Calculated properties

* BaVCl6 [R-3, no. 148], ++− spin pattern: TASK maximum spin magnetic moment on a single atom 1.162 Bohr magnetons